DFT results

Crystal & Space group & Method & Remark & p-type PF_max (averaged over directions, model fitted to full electron-phonon matrix elements) [μW/(cm K²)] \\
\hline
MgBeSe2 & I-42d & a model fitted to full electron-phonon transport (PBEsol, on bands fitted to HSE06's, with spin-orbit coupling) & - & 7.6 \\
CdAlSbTe & R3m & a model fitted to full electron-phonon transport (PBEsol, on bands fitted to HSE06's, with spin-orbit coupling) & not converged & 10 \\
Cs3ErTe3 & C2/m & a model fitted to full electron-phonon transport (PBEsol, on bands fitted to HSE06's) & - & 0.8 \\
In3AlO6 & R-3 & a model fitted to full electron-phonon transport (PBEsol, on bands fitted to HSE06's) & not converged & 8.4 \\